Calculated properties

When SbTe in No. 164 is calculated with r²SCAN50 (remark: doubtful), the calculated largest energy gap near the Fermi level is 0.888 eV and the calculated HOMO-LUMO energy gap ΔE_HL is 0.888 eV. We ran r2SCAN on a Pb_{In} center (site 1 of 2) in In3Ca2 in No. 43 (on 1 of 18 sublattice sites) and found that its substitution energy is -0.01 eV. We ran SevenNet-l3i5 (machine-learned potential) on a Sn_{Ti}⁰ center (site 2 of 2) in SnNbTi2 in No. 40 (32-atom supercell, elemental reference states) and found that its defect formation enthalpy ΔH_f is 0.82 eV. When a neutral B interstitial in WRh7 in Fm-3m (32-atom cell) is calculated with HSE06, the DOS within ~0.4 eV of E_F is 0.670 states/eV per atom. We ran r2SCAN on Ga5PtRh4 in No. 123 and found that its volume per atom is 13.8 Å³ per atom. We ran r2SCAN on the (11-20) surface of Pd2CuAl3 in P-3m1 (6.4 Å film) and found that its DOS within ~0.2 eV of E_F is 0.374 states/eV per atom. When a Bi_{Se} center (site 4 of 4) in Pt3TeSSe4 in No. 156 (on 1 of 16 sublattice sites) is calculated with rVV10, the substitution energy is 0.13 eV. We ran vdW-DF-C09 on a sheet of Te2Se in R3m (2 layers) and found that its conduction-band effective mass is 0.09 m₀. When the (0001) surface of Au3Mn in No. 194 (11.7 Å thick film) is calculated with PBEsol (remark: not the ground state), the specific surface energy is 1.12 J m-2. When HgCd4SeTe4 in No. 44 is calculated with r²SCAN+SOC, the reciprocal of the direction-averaged inverse hole effective mass is 0.126 m₀. When C40 tantalum disilicide in No. 181 is calculated with HSE06, the formation energy per atom is -0.54 eV/atom. As measured, it has a formation enthalpy of -28.5 kcal/mol (hexagonal, 298 K). When K3Rb2AuO2Te in P-4m2 is calculated with MACE-MPA-0 (machine-learned potential), the volume per atom is 32.3 Å³ per atom.